PBEsol ΔSCF on r²SCAN+rVV10 geometries predicts that a surface Co atom (bonded to 9 Co, and to Cl of the adsorbate; 0.1 Å above the adsorbate-free surface's top heavy atom; one of 4 alike) beside intact adsorbed MoOCl4 on clean (0001) surface of cobalt (areal coverage of 1.19 per square nanometer) (remark: its lab check passed, but had no case like this; its calibration, in a metal, may not carry over; at best metastable, as a reacted form is lower; about the mean of a spin-split line) has a Co 2p3/2 binding energy (referenced to the Fermi level, calibrated to one measured line) of 778.13 eV.